First-principles data

beta-protactinium trihydride (space group No. 223), (100) surface, outermost layer a half-occupied layer of H, subsurface Pa and, on the other side, outermost layer a half-occupied layer of H, subsurface 2 H and Pa₃H₄ | r2SCAN | mean surface energy 1.17 J/m² | mean tensile surface stress averaged over directions 0.7 N/m
CsOH·3H₂O (space group No. 14), (100) surface, outermost layer 2 H, subsurface OH, from the bulk band edges | HSE06 | electron affinity 0.1 eV